## TaCo8 [I4/mmm], (101) surface, 9.6 Å film
HSE06 results
net moment: 1.46 μB per atom

## Ti2Sn, (10-10)-oriented film, thickness ~8 Å, Ga replacing the outermost Sn atoms
PBEsol+SOC results
net moment: 0.15 μB per atom

## RuCoNi2 [R-3m]
r2SCAN results
net moment: 0.80 μB per atom

## CaNi2O5 [Pmmn], (1 0 0) surface plane, slab thickness = 3.6 Å
HSE06 results
net moment: 0.25 μB per atom

## potassium manganese chloride (KMnCl3) [P21/m], (0 0 1) surface plane, slab thickness = 8.0 Å
PBEsol results
remark: not the ground state
net moment: 1.00 μB per atom

## La2CoMnO6 [P21/c], (010) surface, 10.8 Å film
HSE06 results
net moment: 0.60 μB per atom

## MnGeSe4 [P2/m], sheet, 1 layer
r2SCAN+rVV10 results
net moment: 0.46 μB per atom

## Ni4Cu3 [I4/mmm]
HSE12s results
net moment: 0.55 μB per atom

## Ti2Cu3Al [Cmmm], (1 0 0) surface plane, slab thickness = 8.3 Å
BEEF-vdW results
net moment: 0.32 μB per atom

## FeSn4 [P4/mcc], (1 0 1) surface plane, slab thickness = 8.5 Å
HSE06 results
net moment: 0.46 μB per atom

## Zr2Fe8Si3Ge [Amm2]
HISS results
net moment: 1.62 μB per atom

## PuGe3 [Pm-3m], (1 1 1) surface plane, slab thickness = 4.8 Å
PBEsol+SOC results
remark: not the ground state
net moment: 1.23 μB per atom